Computed values

With DFT (PBEsol), we obtain for ordered In₀.₅Al₀.₅Sb (space group P4̄m2, no. 115) (+1% equibiaxial strain in (001)) a mean atomic volume of 31.9 Å^3/atom.

Calculations on ordered In₀.₈Ga₀.₂Sb (space group Imm2, no. 44) with r2SCAN meta-GGA yield a mean atomic volume of 33.9 Å^3/atom.